Simulation summary

r²SCAN+U gives Cs2CuFe3F12 [No. 2] a nearest-neighbour Cu–F distance of 1.89 Å, a nearest-neighbour Fe–F distance of 1.90 Å and a nearest-neighbour Cs–F distance of 3.06 Å.
r2SCAN gives TiFe6Ge6 [No. 191] a nearest-neighbour Fe–Ge distance of 2.48 Å and a nearest-neighbour Ti–Ge distance of 2.67 Å.
r²SCAN+rVV10 gives C14H18HgI2N2 [No. 2] a nearest-neighbour H–C distance of 1.09 Å, a nearest-neighbour N–C distance of 1.33 Å, a shortest C–C bond length of 1.39 Å, a nearest-neighbour N–Hg distance of 2.40 Å and a nearest-neighbour Hg–I distance of 2.67 Å.
r²SCAN+rVV10 gives ZnNb4Te8 [No. 216] a nearest-neighbour Zn–Te distance of 2.62 Å and a nearest-neighbour Nb–Te distance of 2.73 Å.
r2SCAN predicts that Ca2MgIr2Al [Ibam] has a nearest-neighbour Ir–Al distance of 2.50 Å, a nearest-neighbour Mg–Ir distance of 2.66 Å and a nearest-neighbour Ca–Ir distance of 2.99 Å.
r2SCAN predicts that Ba8Rh2Ag [No. 12] has a nearest-neighbour Ba–Rh distance of 2.74 Å and a nearest-neighbour Ba–Ag distance of 3.46 Å.
r²SCAN+U predicts that Sr2BiNiO6 [I4/m] has a nearest-neighbour Ni–O distance of 1.90 Å, a nearest-neighbour Bi–O distance of 2.07 Å and a nearest-neighbour Sr–O distance of 2.59 Å.
r2SCAN gives NbFeIrGa [F-43m] a nearest-neighbour Fe–Ga distance of 2.66 Å, a nearest-neighbour Ir–Ga distance of 2.66 Å and a nearest-neighbour Nb–Fe distance of 2.66 Å.
r²SCAN+rVV10 predicts that Cs2IrI2Cl4 [No. 139] has a nearest-neighbour Ir–Cl distance of 2.35 Å, a nearest-neighbour Ir–I distance of 2.65 Å and a nearest-neighbour Cs–Cl distance of 3.64 Å.
r2SCAN gives La3Pt4Sn4 [No. 71] a nearest-neighbour Pt–Sn distance of 2.62 Å and a nearest-neighbour La–Pt distance of 3.33 Å.
r2SCAN gives MgPd5P [No. 123] a nearest-neighbour Pd–P distance of 2.41 Å and a nearest-neighbour Mg–Pd distance of 2.76 Å.
r2SCAN predicts that Ru2PdPt3 [No. 123] has a nearest-neighbour Ru–Pt distance of 2.69 Å, a shortest Pd–Pd bond length of 2.73 Å and a shortest Pt–Pt bond length of 2.73 Å.